Computed values

amorphous GaZnO_x (Ga/Zn = 1/1), O atom (bonded to 2 Ga and 2 Zn; 2.67 Å from the defect) at interstitial H (charge -1; as H on metal; nearest metals Zn at 1.6 Å, Zn at 1.6 Å, Ga at 2.7 Å, Ga at 3.0 Å and Ga at 3.4 Å) by r²SCAN (remark: not checked against measurements; a learned potential made the glass; usually not the lowest form at this charge; includes a lasting rearrangement of the glass; without the cell's charged background, about 0.2 eV higher per unit of positive charge; with the core hole its sign may differ) => O 1s binding energy shift without final-state effects, relative to the O average in the defect-free film 0.66 eV, initial-state chemical shift of the O 1s XPS binding energy from the same atom's defect-free value 0.13 eV
low-density a-InGaZnO4 (ρ = 5.24 g/cm³), O atom (bonded to 1 In, 1 Ga and 2 Zn; 3.43 Å from the defect) at interstitial H (charge -1; as a hydroxyl; nearest metals Zn at 2.5 Å, Zn at 2.6 Å, In at 2.8 Å, Ga at 2.9 Å and Zn at 3.1 Å) by r²SCAN (remark: not checked against measurements; a learned potential made the glass; the structure isn't a minimum in HSE06; metals trap two of the electrons, and in HSE06 such forms are almost never as stable as charge +1; without the cell's charged background, about 0.2 eV higher per unit of positive charge; with the core hole its sign may differ) => O 1s binding energy shift without final-state effects, relative to the O average in the defect-free film 0.19 eV, initial-state chemical shift of the O 1s XPS binding energy from the same atom's defect-free value -0.11 eV
amorphous GaZnO_x (Ga/Zn = 2/1), O atom (bonded to 2 Ga and 1 Zn; 3.87 Å from the defect) at an O vacancy with one H 4.1 Å away (charge -1; as H on metal; the missing O was bonded to 2 Ga and 1 Zn; the metals nearest to the vacant site are Zn at 1.3 Å, Ga at 1.4 Å, Ga at 2.5 Å, Ga at 3.3 Å and Ga at 3.7 Å) by r²SCAN (remark: not checked against measurements; a learned potential made the glass; metals trap two of the electrons; includes a lasting rearrangement of the glass; without the cell's charged background, about 0.2 eV higher per unit of positive charge; with the core hole its sign may differ) => O 1s binding energy shift without final-state effects, relative to the O average in the defect-free film -0.02 eV, initial-state chemical shift of the O 1s XPS binding energy from the same atom's defect-free value 0.26 eV
amorphous InZnO_x (In/Zn = 1/1), O atom (bonded to 3 In and 1 Zn; 2.71 Å from the defect) at an O vacancy holding two H (charge 0; as two H on metals; the missing O was bonded to 3 In; nearest metals In at 1.9 Å, In at 2.3 Å, In at 2.4 Å, Zn at 3.2 Å and Zn at 3.3 Å) by r²SCAN (remark: not checked against measurements; a learned potential made the glass; includes a lasting rearrangement of the glass; with the core hole its sign may differ) => O 1s binding energy shift without final-state effects, relative to the O average in the defect-free film -0.11 eV, initial-state chemical shift of the O 1s XPS binding energy from the same atom's defect-free value -0.26 eV
amorphous GaZnO_x (Ga/Zn = 1/5), O atom (neighbours Ga at 1.91 Å (which has 3 O), Zn at 2.00 Å (4 O), Zn at 2.00 Å (4 O), Zn at 2.17 Å (4 O); 2.48 Å from the defect) at an O vacancy (charge 0; the missing O was bonded to 1 Ga and 3 Zn; nearest metals Ga at 1.4 Å, Zn at 1.7 Å, Zn at 2.0 Å, Zn at 2.3 Å and Zn at 3.4 Å) by r²SCAN (remark: not checked against measurements; a learned potential made the glass; with the core hole its sign may differ) => O 1s binding energy shift without final-state effects, relative to the O average in the defect-free film 0.35 eV, initial-state chemical shift of the O 1s XPS binding energy from the same atom's defect-free value 0.71 eV
amorphous 3:2:1 indium-gallium-zinc oxide, O atom (bonded to 1 In, 1 Ga and 1 Zn; 2.62 Å from the defect) at interstitial H (charge +1; as a hydroxyl; nearest metals In at 2.3 Å, In at 2.5 Å, In at 2.6 Å, Zn at 2.7 Å and In at 2.8 Å) by r²SCAN (remark: not checked against measurements; a learned potential made the glass; without the cell's charged background, about 0.2 eV higher per unit of positive charge; with the core hole its sign may differ) => O 1s binding energy shift without final-state effects, relative to the O average in the defect-free film -0.13 eV, initial-state chemical shift of the O 1s XPS binding energy from the same atom's defect-free value 0.07 eV
amorphous In-Ga-Zn oxide (In:Ga:Zn = 10:1:1), O atom (bonded to 3 In and 1 Zn; to 3 In without the defect; 3.62 Å from the defect) at interstitial H (charge -1; as a hydroxyl; nearest metals Ga at 2.7 Å, Zn at 2.7 Å, In at 2.8 Å, In at 3.0 Å and In at 3.2 Å) by r²SCAN (remark: not checked against measurements; a learned potential made the glass; it may ionize in a larger cell; metals trap two of the electrons, and in HSE06 such forms are almost never as stable as charge +1; includes a lasting rearrangement of the glass; without the cell's charged background, about 0.2 eV higher per unit of positive charge; with the core hole its sign may differ) => O 1s binding energy shift without final-state effects, relative to the O average in the defect-free film -0.38 eV, initial-state chemical shift of the O 1s XPS binding energy from the same atom's defect-free value -0.55 eV
amorphous GaZnO_x (Ga/Zn = 5/1), O atom (bonded to 3 Ga; 3.44 Å from the defect) at an O vacancy (charge +2; the missing O was bonded to 3 Ga and 1 Zn; nearest metals Ga at 1.9 Å, Ga at 2.3 Å, Zn at 2.5 Å, Ga at 2.8 Å and Ga at 3.0 Å) by r²SCAN (remark: not checked against measurements; a learned potential made the glass; includes a lasting rearrangement of the glass; without the cell's charged background, about 0.2 eV higher per unit of positive charge; with the core hole its sign may differ) => O 1s binding energy shift without final-state effects, relative to the O average in the defect-free film 0.71 eV, initial-state chemical shift of the O 1s XPS binding energy from the same atom's defect-free value 0.40 eV
amorphous 2:1:2 indium-gallium-zinc oxide, O atom (neighbours Ga at 1.85 Å (which has 5 O), Zn at 1.97 Å (4 O), In at 2.20 Å (6 O), In at 2.58 Å (6 O)), sample 6, generated by quenching, no defect introduced by r²SCAN (remark: not checked against measurements; a learned potential made the glass) => O 1s binding energy shift without final-state effects, relative to the O average in the defect-free film -0.47 eV
amorphous 2:1:1 indium-gallium-zinc oxide, O atom (of a hydroxyl; neighbours Ga at 1.91 Å (which has 5 O), Zn at 2.15 Å (4 O); H at 0.977 Å; 0.98 Å from the defect) at interstitial H (charge -1; as a hydroxyl; nearest metals Ga at 2.4 Å, In at 2.5 Å, Ga at 2.7 Å, Zn at 2.7 Å and In at 2.7 Å) by r²SCAN (remark: not checked against measurements; a learned potential made the glass; metals trap two of the electrons, and in HSE06 such forms are almost never as stable as charge +1; includes a lasting rearrangement of the glass; without the cell's charged background, about 0.2 eV higher per unit of positive charge; with the core hole its sign may differ) => O 1s binding energy shift without final-state effects, relative to the O average in the defect-free film -0.07 eV, initial-state chemical shift of the O 1s XPS binding energy from the same atom's defect-free value -0.21 eV
amorphous 1:3:6 indium-gallium-zinc oxide, O atom (neighbours Ga at 1.84 Å (which has 4 O), Zn at 1.91 Å (4 O), Zn at 1.96 Å (4 O); 3.57 Å from the defect) at an O vacancy holding one H (charge -1; as H on metal; the missing O was bonded to 2 Ga and 1 Zn; nearest metals Ga at 1.7 Å, Zn at 1.9 Å, Ga at 2.5 Å, Zn at 3.2 Å and Ga at 3.3 Å) by r²SCAN (remark: not checked against measurements; a learned potential made the glass; it may ionize in a larger cell; metals trap two of the electrons, and in HSE06 such forms are almost never as stable as charge +1; without the cell's charged background, about 0.2 eV higher per unit of positive charge; with the core hole its sign may differ) => O 1s binding energy shift without final-state effects, relative to the O average in the defect-free film -0.74 eV, initial-state chemical shift of the O 1s XPS binding energy from the same atom's defect-free value -0.56 eV
amorphous InZnO_x (In/Zn = 1/2), O atom (bonded to 2 In and 2 Zn; 2.44 Å from the defect) at an O vacancy holding one H (charge +1; as H on metal; the missing O was bonded to 2 In and 2 Zn; nearest metals Zn at 1.9 Å, In at 2.0 Å, Zn at 2.3 Å, In at 2.4 Å and Zn at 3.3 Å) by r²SCAN (remark: not checked against measurements; a learned potential made the glass; without the cell's charged background, about 0.2 eV higher per unit of positive charge; with the core hole its sign may differ) => O 1s binding energy shift without final-state effects, relative to the O average in the defect-free film 0.06 eV, initial-state chemical shift of the O 1s XPS binding energy from the same atom's defect-free value 0.17 eV
amorphous InGaO_x (In/Ga = 2/1), O atom (bonded to 3 In; 3.01 Å from the defect) at an O vacancy holding one H (charge -1; as H on metal; the missing O was bonded to 1 In and 2 Ga; nearest metals In at 1.7 Å, Ga at 1.9 Å, Ga at 2.4 Å, In at 3.2 Å and Ga at 3.4 Å) by r²SCAN (remark: not checked against measurements; a learned potential made the glass; it may ionize in a larger cell; metals trap two of the electrons, and in HSE06 such forms are almost never as stable as charge +1; without the cell's charged background, about 0.2 eV higher per unit of positive charge; with the core hole its sign may differ) => O 1s binding energy shift without final-state effects, relative to the O average in the defect-free film -0.17 eV, initial-state chemical shift of the O 1s XPS binding energy from the same atom's defect-free value -0.05 eV
amorphous 1:1:2 indium-gallium-zinc oxide, O atom (bonded to 2 Ga and 1 Zn; 3.51 Å from the defect) at an O vacancy (charge +2; the missing O was bonded to 1 Ga and 2 Zn; nearest metals Zn at 2.4 Å, Zn at 2.5 Å, Ga at 3.0 Å, Zn at 3.1 Å and Ga at 3.3 Å) by r²SCAN (remark: not checked against measurements; a learned potential made the glass; without the cell's charged background, about 0.2 eV higher per unit of positive charge; with the core hole its sign may differ) => O 1s binding energy shift without final-state effects, relative to the O average in the defect-free film 0.24 eV, initial-state chemical shift of the O 1s XPS binding energy from the same atom's defect-free value -0.09 eV
amorphous 1:4:1 indium-gallium-zinc oxide, O atom (bonded to 2 Ga; 2.91 Å from the defect) at an O vacancy (charge 0; the missing O was bonded to 2 Ga and 1 Zn; nearest metals Ga at 1.5 Å, Ga at 1.6 Å, Zn at 2.7 Å, Ga at 3.0 Å and Ga at 3.5 Å) by r²SCAN (remark: not checked against measurements; a learned potential made the glass; with the core hole its sign may differ) => O 1s binding energy shift without final-state effects, relative to the O average in the defect-free film -0.28 eV, initial-state chemical shift of the O 1s XPS binding energy from the same atom's defect-free value 0.04 eV
amorphous 3:1:1 indium-gallium-zinc oxide, O atom (bonded to 3 In and 1 Ga; 3.12 Å from the defect) at an O vacancy holding one H (charge +1; as H on metal; the missing O was bonded to 2 In and 2 Zn; nearest metals Zn at 1.7 Å, Zn at 1.8 Å, In at 2.5 Å, In at 2.7 Å and Zn at 3.6 Å) by r²SCAN (remark: not checked against measurements; a learned potential made the glass; without the cell's charged background, about 0.2 eV higher per unit of positive charge; with the core hole its sign may differ) => O 1s binding energy shift without final-state effects, relative to the O average in the defect-free film -0.07 eV, initial-state chemical shift of the O 1s XPS binding energy from the same atom's defect-free value 0.19 eV
amorphous 2:1:3 indium-gallium-zinc oxide, O atom (bonded to 2 In, 1 Ga and 1 Zn; 3.62 Å from the defect) at interstitial H (charge +1; as a hydroxyl; nearest metals In at 2.5 Å, In at 2.6 Å, Ga at 2.6 Å, Zn at 2.7 Å and In at 2.7 Å) by r²SCAN (remark: not checked against measurements; a learned potential made the glass; without the cell's charged background, about 0.2 eV higher per unit of positive charge; with the core hole its sign may differ) => O 1s binding energy shift without final-state effects, relative to the O average in the defect-free film -0.05 eV, initial-state chemical shift of the O 1s XPS binding energy from the same atom's defect-free value -0.10 eV
amorphous GaZnO_x (Ga/Zn = 1/2), O atom (bonded to 1 Ga and 3 Zn; 3.76 Å from the defect) at an O vacancy holding one H (charge -1; as H on metal; the missing O was bonded to 1 Ga and 2 Zn; nearest metals Zn at 1.3 Å, Zn at 2.0 Å, Ga at 2.7 Å, Ga at 3.2 Å and Ga at 3.4 Å) by r²SCAN (remark: not checked against measurements; a learned potential made the glass; metals trap two of the electrons, and in HSE06 such forms are almost never as stable as charge +1; without the cell's charged background, about 0.2 eV higher per unit of positive charge; with the core hole its sign may differ) => O 1s binding energy shift without final-state effects, relative to the O average in the defect-free film -0.03 eV, initial-state chemical shift of the O 1s XPS binding energy from the same atom's defect-free value -0.03 eV
amorphous InZnO_x (In/Zn = 2/1), O atom (bonded to 3 In and 1 Zn; 3.12 Å from the defect) at an O vacancy holding one H (charge -1; as H on metal; the missing O was bonded to 3 In; nearest metals In at 1.7 Å, In at 2.3 Å, In at 2.5 Å, In at 3.0 Å and In at 3.0 Å) by r²SCAN (remark: not checked against measurements; a learned potential made the glass; the structure isn't a minimum in HSE06; it may ionize in a larger cell; metals trap two of the electrons, and in HSE06 such forms are almost never as stable as charge +1; without the cell's charged background, about 0.2 eV higher per unit of positive charge; with the core hole its sign may differ) => O 1s binding energy shift without final-state effects, relative to the O average in the defect-free film -0.14 eV, initial-state chemical shift of the O 1s XPS binding energy from the same atom's defect-free value -0.15 eV
amorphous InZnO_x (In/Zn = 1/5), O atom (bonded to 3 In and 1 Zn; 3.18 Å from the defect) at an O vacancy (charge +2; the missing O was bonded to 1 In and 3 Zn; nearest metals Zn at 2.0 Å, Zn at 2.2 Å, Zn at 2.5 Å, In at 2.6 Å and In at 3.3 Å) by r²SCAN (remark: not checked against measurements; a learned potential made the glass; without the cell's charged background, about 0.2 eV higher per unit of positive charge; with the core hole its sign may differ) => O 1s binding energy shift without final-state effects, relative to the O average in the defect-free film 0.72 eV, initial-state chemical shift of the O 1s XPS binding energy from the same atom's defect-free value 0.21 eV
amorphous InZnO_x (In/Zn = 1/3), O atom (bonded to 2 In and 2 Zn; 3.65 Å from the defect) at an O vacancy with one H 3.7 Å away (charge -1; as H on metal; the missing O was bonded to 4 Zn; the metals nearest to the vacant site are Zn at 1.3 Å, Zn at 1.7 Å, Zn at 1.7 Å, Zn at 2.8 Å and In at 3.3 Å) by r²SCAN (remark: not checked against measurements; a learned potential made the glass; it may ionize in a larger cell; metals trap two of the electrons, and in HSE06 such forms are almost never as stable as charge +1; includes a lasting rearrangement of the glass; without the cell's charged background, about 0.2 eV higher per unit of positive charge; with the core hole its sign may differ) => O 1s binding energy shift without final-state effects, relative to the O average in the defect-free film -0.19 eV, initial-state chemical shift of the O 1s XPS binding energy from the same atom's defect-free value 0.02 eV
amorphous InGaO_x (In/Ga = 3/1), O atom (bonded to 4 In; 3.19 Å from the defect) at an O vacancy holding one H (charge +1; as H on metal; the missing O was bonded to 3 In; nearest metals In at 2.2 Å, In at 2.5 Å, In at 2.6 Å, In at 2.8 Å and Ga at 3.0 Å) by r²SCAN (remark: not checked against measurements; a learned potential made the glass; without the cell's charged background, about 0.2 eV higher per unit of positive charge; with the core hole its sign may differ) => O 1s binding energy shift without final-state effects, relative to the O average in the defect-free film -0.60 eV, initial-state chemical shift of the O 1s XPS binding energy from the same atom's defect-free value -0.06 eV
amorphous In-Ga-Zn oxide (In:Ga:Zn = 2:3:1), O atom (bonded to 1 In and 2 Ga; 3.58 Å from the defect) at interstitial H (charge +1; as a hydroxyl; nearest metals Ga at 2.4 Å, Ga at 2.7 Å, Ga at 2.7 Å, Ga at 3.4 Å and In at 3.5 Å) by r²SCAN (remark: not checked against measurements; a learned potential made the glass; without the cell's charged background, about 0.2 eV higher per unit of positive charge; with the core hole its sign may differ) => O 1s binding energy shift without final-state effects, relative to the O average in the defect-free film -0.17 eV, initial-state chemical shift of the O 1s XPS binding energy from the same atom's defect-free value 0.06 eV
amorphous In-Ga oxide (In:Ga = 1:1), O atom (bonded to 3 Ga; 2.68 Å from the defect) at an O vacancy (charge 0; the missing O was bonded to 1 In and 2 Ga; nearest metals Ga at 1.4 Å, In at 1.9 Å, Ga at 2.2 Å, In at 3.6 Å and Ga at 3.7 Å) by r²SCAN (remark: not checked against measurements; a learned potential made the glass; with the core hole its sign may differ) => O 1s binding energy shift without final-state effects, relative to the O average in the defect-free film 0.39 eV, initial-state chemical shift of the O 1s XPS binding energy from the same atom's defect-free value 0.43 eV